Simulation summary

[DFT (r2SCAN)] Ba2MoO5 (space group Pna21): ε(0) = 21.8